Computed values

[r2SCAN] a-In-Ga-O (cation ratio In:Ga = 1:1), H on metal at an O vacancy holding two H (charge 0) (remark: such values missed their lab check, which had only other elements; a learned potential made the glass; some sites include a lasting rearrangement of the glass): average absolute value of C_Q(²H) across 16 sites = 0.063 MHz, minimum magnitude of the ²H quadrupolar coupling constant C_Q over 16 sites = 0.028 MHz, ²H C_Q magnitude (max. of 16 sites) = 0.098 MHz, 1σ spread in the magnitude of C_Q(²H) across 16 sites = 0.019 MHz, size of the quadrupole coupling C_Q of ²H, mean over the 4 sites where it's bonded to 2 In = 0.043 MHz, mean magnitude of the nuclear quadrupole coupling constant C_Q of ²H over the 5 sites bonded to 1 In and 1 Ga = 0.068 MHz
[r2SCAN] amorphous In-Ga-Zn-O (In:Ga:Zn = 3:2:1), hydroxyl's H at interstitial H (charge +1) (remark: such values missed their lab check, which had only other elements; a learned potential made the glass; some sites include a lasting rearrangement of the glass): average absolute value of C_Q(²H) across 32 sites = 0.233 MHz, minimum magnitude of the ²H quadrupolar coupling constant C_Q over 32 sites = 0.137 MHz, ²H C_Q magnitude (max. of 32 sites) = 0.290 MHz, 1σ spread in the magnitude of C_Q(²H) across 32 sites = 0.039 MHz, absolute ²H quadrupole coupling constant C_Q, averaged over the 3 sites where the attached O is coordinated by 1 Ga and 1 Zn = 0.255 MHz, mean abs(C_Q) of ²H over 4 sites where the attached O is coordinated by 2 In = 0.234 MHz
[LAK on r²SCAN geometries] a-In-Zn-O (cation ratio In:Zn = 1:3), hydroxyl's H at interstitial H (charge -1; with two electrons trapped on metals) (remark: such values missed their lab check, which had only other elements; a learned potential made the glass; most sites may ionize in a larger cell; most sites include a lasting rearrangement of the glass; most sites are probably less stable than at charge +1): average absolute value of C_Q(²H) across 29 sites = 0.229 MHz, minimum magnitude of the ²H quadrupolar coupling constant C_Q over 29 sites = 0.085 MHz, ²H C_Q magnitude (max. of 29 sites) = 0.301 MHz, 1σ spread in the magnitude of C_Q(²H) across 29 sites = 0.055 MHz, absolute ²H quadrupole coupling constant C_Q, averaged over the 3 sites where the attached O is coordinated by 2 In and 1 Zn = 0.202 MHz, absolute ²H quadrupole coupling constant C_Q, averaged over the 14 sites where the attached O is coordinated by 1 In and 2 Zn = 0.222 MHz
[r2SCAN] a-Ga-Zn-O (cation ratio Ga:Zn = 1:2), H on metal at an O vacancy holding two H (charge +2) (remark: such values missed their lab check, which had only other elements; a learned potential made the glass; some sites include a lasting rearrangement of the glass): average absolute value of C_Q(²H) across 7 sites = 0.059 MHz, minimum magnitude of the ²H quadrupolar coupling constant C_Q over 7 sites = 0.030 MHz, ²H C_Q magnitude (max. of 7 sites) = 0.081 MHz, 1σ spread in the magnitude of C_Q(²H) across 7 sites = 0.017 MHz
[HSE06 on r²SCAN geometries] am-In2O3, H on metal at an O vacancy holding two H (charge 0) (remark: such values missed their lab check, which had only other elements; a learned potential made the glass; some sites aren't minima in HSE06; some sites include a lasting rearrangement of the glass): average absolute value of C_Q(²H) across 14 sites = 0.051 MHz, minimum magnitude of the ²H quadrupolar coupling constant C_Q over 14 sites = 0.020 MHz, ²H C_Q magnitude (max. of 14 sites) = 0.070 MHz, 1σ spread in the magnitude of C_Q(²H) across 14 sites = 0.012 MHz, size of the quadrupole coupling C_Q of ²H, mean over the 8 sites where it's bonded to 2 In = 0.056 MHz, size of the quadrupole coupling C_Q of ²H, mean over the 4 sites where it's bonded to 3 In = 0.040 MHz
[r2SCAN] amorphous In-Ga-Zn oxide (In:Ga:Zn = 2:1:2), hydroxyl's H at interstitial H (charge +1) (remark: such values missed their lab check, which had only other elements; a learned potential made the glass; some sites aren't minima in HSE06; some sites include a lasting rearrangement of the glass): average absolute value of C_Q(²H) across 28 sites = 0.228 MHz, minimum magnitude of the ²H quadrupolar coupling constant C_Q over 28 sites = 0.131 MHz, ²H C_Q magnitude (max. of 28 sites) = 0.299 MHz, 1σ spread in the magnitude of C_Q(²H) across 28 sites = 0.045 MHz, mean abs(C_Q) of ²H over 4 sites where the attached O is coordinated by 2 In = 0.239 MHz, absolute ²H quadrupole coupling constant C_Q, averaged over the 3 sites where the attached O is coordinated by 2 In and 1 Ga = 0.170 MHz
[r2SCAN] a-Ga-Zn-O (cation ratio Ga:Zn = 5:1), hydroxyl's H at interstitial H (charge -1; with two electrons trapped on metals) (remark: such values missed their lab check, which had only other elements; a learned potential made the glass; some sites may ionize in a larger cell; some sites aren't minima in HSE06; most sites include a lasting rearrangement of the glass): average absolute value of C_Q(²H) across 36 sites = 0.247 MHz, minimum magnitude of the ²H quadrupolar coupling constant C_Q over 36 sites = 0.100 MHz, ²H C_Q magnitude (max. of 36 sites) = 0.310 MHz, 1σ spread in the magnitude of C_Q(²H) across 36 sites = 0.054 MHz, mean abs(C_Q) of ²H over 20 sites where the attached O is coordinated by 2 Ga = 0.251 MHz, absolute ²H quadrupole coupling constant C_Q, averaged over the 6 sites where the attached O is coordinated by 2 Ga and 1 Zn = 0.210 MHz
[LAK on r²SCAN geometries] amorphous In-Ga-Zn-O (In:Ga:Zn = 3:1:1), H on metal at interstitial H (charge -1) (remark: such values missed their lab check, which had only other elements; a learned potential made the glass; some sites aren't minima in HSE06; some sites include a lasting rearrangement of the glass; most sites probably have a lower form): mean magnitude of the nuclear quadrupole coupling constant C_Q of ²H over the 8 sites bonded to 1 In and 1 Zn = 0.060 MHz